Simulation summary

| formula | system | functional | remark | result |
|---|---|---|---|---|
| Si(100)-(2×1):H with one H bonded to each Si of every dimer | band of the bend of SiH bonded to three Si (2 modes per cell) at the reacting site after the step Si-H* + HfBr4 → Si-HfBr3* + HBr, cell area 1.2 nm² | rev-vdW-DF2 | the product may have lower forms | harmonic wavenumber (intensity-weighted mean) 589 cm-1 |
| Q³ α-cristobalite SiO₂(101) surface (4.9 SiOH nm⁻²) | band of the O-H stretch of hydrogen-bonded OH bonded to Si (the higher in wavenumber of 2 such; one mode per cell) at the reacting site after the step O-H* + HfCp(NMe2)3 → O-Hf(C5H5)(NMe2)2* + HNMe2, cell area 1.6 nm² | r2SCAN+rVV10 | such values missed their lab check in r2SCAN+rVV10; the product may have lower forms | harmonic wavenumber 3538 cm-1; harmonic wavenumber with D in place of H 2578 cm-1 |